Calculated properties

r2SCAN+U predicts that CoCuNaF5 in P-1, triclinic has a conduction-band density-of-states effective mass of 8.6 m_0, a N_C (300 K) of 6.3e+20 per cm³, an energy offset of the next same-spin conduction band of 0.01 eV, an energy distance to the bottom of the conduction band of opposite spin of 2.36 eV, a hole effective mass m_p* of 4.3 m_0 and a hole DOS mass m_dh of 3.2 m_0.

r2SCAN+rVV10 predicts that HoSrTlCl6 in P-31c, trigonal has a conduction-band density-of-states effective mass of 3.3 m_0, a N_C (300 K) of 1.5e+20 per cm³, a CB1–CB2 separation of 0.05 eV, a hole effective mass m_p* of 0.95 m_0, a hole DOS mass m_dh of 0.91 m_0 and a valence-band effective DOS at 300 K of 2.2e+19 per cm³.

r2SCAN+rVV10 gives C12H14O4S3 in P-1, triclinic a conduction-band density-of-states effective mass of 6.0 m_0, a N_C (300 K) of 3.7e+20 per cm³, a CB1–CB2 separation of 0.23 eV, a hole effective mass m_p* of 9.5 m_0, a hole DOS mass m_dh of 9.4 m_0 and a valence-band effective DOS at 300 K of 7.3e+20 per cm³.

r2SCAN+U+rVV10 gives Cr(NH3)3Br3 in P-1 a conduction-band density-of-states effective mass of 5.1 m_0, a N_C (300 K) of 2.9e+20 per cm³, an energy offset of the next same-spin conduction band of 0.22 eV, an energy distance to the bottom of the conduction band of opposite spin of 1.38 eV, a hole effective mass m_p* of 4.2 m_0 and a hole DOS mass m_dh of 4.9 m_0.

r2SCAN gives calcium metastannate in C2/c, monoclinic a conduction-band density-of-states effective mass of 0.39 m_0, a N_C (300 K) of 6e+18 per cm³, a CB1–CB2 separation of 2.09 eV, a hole effective mass m_p* of 2.3 m_0, a hole DOS mass m_dh of 3.2 m_0 and a valence-band effective DOS at 300 K of 1.4e+20 per cm³.

r2SCAN+U predicts that Ti3V2WP6O24 in R3, rhombohedral has a conduction-band density-of-states effective mass of 17 m_0, a N_C (300 K) of 1.8e+21 per cm³, an energy offset of the next same-spin conduction band of 0.06 eV, an energy distance to the bottom of the conduction band of opposite spin of 0.06 eV, a hole DOS mass m_dh of 11 m_0 and a valence-band effective DOS at 300 K of 8.6e+20 per cm³.

r2SCAN+U+rVV10 gives C10H20MnO12 in P-1, triclinic a conduction-band density-of-states effective mass of 3.4 m_0, a N_C (300 K) of 1.5e+20 per cm³, an energy offset of the next same-spin conduction band of 0.73 eV, an energy distance to the bottom of the conduction band of opposite spin of 0.00 eV, a hole effective mass m_p* of 5.7 m_0 and a hole DOS mass m_dh of 4.1 m_0.

r2SCAN+rVV10 gives CsKCd2As2 in P4mm a conduction-band density-of-states effective mass of 0.13 m_0, a N_C (300 K) of 1.2e+18 per cm³, a CB1–CB2 separation of 0.06 eV, a hole effective mass m_p* of 0.49 m_0, a hole DOS mass m_dh of 1.5 m_0 and a valence-band effective DOS at 300 K of 4.5e+19 per cm³.

r2SCAN+U predicts that MgFe2O(PO4)2 in Pnma has a conduction-band density-of-states effective mass of 6.4 m_0, a N_C (300 K) of 4.1e+20 per cm³, an energy offset of the next same-spin conduction band of 0.00 eV, an energy distance to the bottom of the conduction band of opposite spin of 0.60 eV, a hole effective mass m_p* of 5.2 m_0 and a hole DOS mass m_dh of 12 m_0.

r2SCAN+rVV10 gives Rb3Ba2US6 in C2/m a conduction-band density-of-states effective mass of 5.5 m_0, a N_C (300 K) of 3.3e+20 per cm³, an energy offset of the next same-spin conduction band of 0.00 eV, an energy distance to the bottom of the conduction band of opposite spin of 0.48 eV, a hole DOS mass m_dh of 19 m_0 and a valence-band effective DOS at 300 K of 2.2e+21 per cm³.

r2SCAN+rVV10 predicts that Se2S in C2, monoclinic has a conduction-band density-of-states effective mass of 0.64 m_0, a N_C (300 K) of 1.3e+19 per cm³, a CB1–CB2 separation of 0.07 eV, a hole effective mass m_p* of 0.54 m_0, a hole DOS mass m_dh of 2.4 m_0 and a valence-band effective DOS at 300 K of 9.4e+19 per cm³.

r2SCAN gives BaMg2V2O8 in R-3 a conduction-band density-of-states effective mass of 15 m_0, a N_C (300 K) of 1.5e+21 per cm³, a CB1–CB2 separation of 0.01 eV, a hole effective mass m_p* of 4.0 m_0, a hole DOS mass m_dh of 11 m_0 and a valence-band effective DOS at 300 K of 9.2e+20 per cm³.

r2SCAN+rVV10 gives Na2PbHfTe4 in P2/m a conduction-band density-of-states effective mass of 1.4 m_0, a N_C (300 K) of 4.4e+19 per cm³, a CB1–CB2 separation of 1.13 eV, a hole effective mass m_p* of 0.50 m_0, a hole DOS mass m_dh of 0.62 m_0 and a valence-band effective DOS at 300 K of 1.2e+19 per cm³.

r2SCAN+U predicts that Ni2HgRb3F9 in P-3m1, trigonal has a conduction-band density-of-states effective mass of 0.70 m_0, a N_C (300 K) of 1.5e+19 per cm³, an energy offset of the next same-spin conduction band of 1.86 eV, a hole effective mass m_p* of 4.6 m_0, a hole DOS mass m_dh of 11 m_0 and a valence-band effective DOS at 300 K of 9.4e+20 per cm³.

r2SCAN predicts that K3NaSi4 in P21/c has a conduction-band density-of-states effective mass of 1.3 m_0, a N_C (300 K) of 3.7e+19 per cm³, a CB1–CB2 separation of 0.16 eV, a hole effective mass m_p* of 1.4 m_0, a hole DOS mass m_dh of 2.6 m_0 and a valence-band effective DOS at 300 K of 1.1e+20 per cm³.

r2SCAN+rVV10 predicts that La2CaTe4 in I-42d, tetragonal has a conduction-band density-of-states effective mass of 0.55 m_0, a N_C (300 K) of 1e+19 per cm³, a CB1–CB2 separation of 0.05 eV, a hole effective mass m_p* of 0.73 m_0, a hole DOS mass m_dh of 2.7 m_0 and a valence-band effective DOS at 300 K of 1.1e+20 per cm³.